Simulation summary

[GGA-PBEsol] MoSi2, [1-10] step on the (110) surface, (3 3 -2) vicinal of the C11b structure (terraces 11.7 Å), one-layer unreconstructed step edge, terminated as favoured by PBEsol at midpoint chemical potentials, lowest-CN atom Si with 5 neighbours, 1 Si in excess per period compared with bulk and terraces (remark: the same calculation in r2SCAN+rVV10 missed its lab check): step formation energy per period (chemical potentials midway between the pure elements' limits) = 160 meV, step formation energy per length (chemical potentials midway between the pure elements' limits) = 35.4 meV/Å, step formation energy per period (Mo-rich, at pure Mo's chemical potential) = 612 meV, step formation energy per period (Si-rich, at pure Si's chemical potential) = -293 meV
[transition-state theory on RPBE with rev-vdW-DF2's prefactor] Au/RuO2(110) (single adatom, bare surface) (remark: the same calculation in r2SCAN+rVV10 missed its lab check on barriers; the search for paths was incomplete; the slab's magnetism may be an artefact): rate per path of hopping in the easiest direction (25 °C) = 3.6e+06 s⁻¹, rate per path of hopping in the easiest direction (100 °C) = 4.9e+07 s⁻¹, rate per path of hopping in the easiest direction (250 °C) = 9.7e+08 s⁻¹, rate per path of hopping in the easiest direction (400 °C) = 5e+09 s⁻¹